[r²SCAN] sigma-nickel(II) pyrophosphate [P21/c, #14], (0 1 0) face, t_film = 14.7 Å (remark: not the ground state): maximum site-projected spin moment = 1.734 μ_B
[M08-HX] BeZnTe2 [I-42d]: calculated widest gap in the density of states around E_F = 4.686 eV, calculated ε(lowest unoccupied) − ε(highest occupied) = 4.686 eV